DFT results

FePtPdNi (Pmm2), +3.6% biaxial strain in the (001) plane / EAM (force field) / cell volume per atom: 13 A^3/atom
ruthenium arsenide (P6<sub>3</sub>/mmc) / DFT (r2SCAN) / volumetric mass density: 9.206 g cm⁻³ / mean NN distance: 2.515 Å / a-axis lattice constant: 3.629 Å / c: 5.566 Å / shortest Ru–X distance (X any atom): 2.515 Å
Sr2RuO4 (Fmmm) / WC (remark: doubtful: it includes the strain energy of another functional's geometry) / heat of formation: -2.3 eV per atom
Ba<sub>3</sub>ZrTi<sub>2</sub>O<sub>9</sub> (Amm2), -3% uniaxial strain along [100] / rigid-ion Morse (force field) (remark: doubtful) / E<sub>strained</sub> − E<sub>unstrained</sub>: 9.268 meV per atom / tension-positive uniaxial stress: -7.677 GPa
Li<sub>5</sub>TiP<sub>3</sub> (C2/c) / HSEsol / calculated minimum direct band gap: 1.454 eV
NiBi<sub>2</sub>SnO<sub>6</sub> (Cm) / r2SCAN+rVV10 (remark: not the ground state) / maximum local spin moment: 1.643 Bohr magnetons
tetratantalum hafnium pentacarbide (R-3m) / DFT (r2SCAN) / density of electronic states g(E) within roughly 0.2 eV on either side of the Fermi level: 0.258 states/eV per atom
K2MnF6 (Fm-3m) / hybrid DFT (HSE06) / calculated band-gap energy: 5.5 eV
Zr<sub>2</sub>CN (Fd-3m) / DFT (PBEsol) / cell volume per atom: 12 A^3/atom
MgIn (P-6m2) / CHGNet 0.3.0 (machine-learned potential) (remark: without LO-TO splitting) / highest optical phonon frequency at Γ: 119 cm^-1
hafnium ditelluride (P-3m1) / DFT-LDA (remark: without LO-TO splitting) / highest optical phonon frequency at Γ: 185 cm^-1
TiTaC<sub>2</sub> (P4/mmm), on the lattice of VTaC2 / DFT (PBEsol) / density of electronic states g(E) within roughly 0.2 eV on either side of the Fermi level: 0.280 states/eV per atom / mean magnitude of the group velocity on the Fermi surface: 7.053 10⁵ m/s